Computed values

formula & symmetry & system & theory & surface energy per unit area [J/m²] \\
\hline
Bi$_{2}$Zn$_{2}$Ba & I4/mmm, #139 & (100) face, t$_{film}$ = 5.0 Å & BLYP & 0.3 \\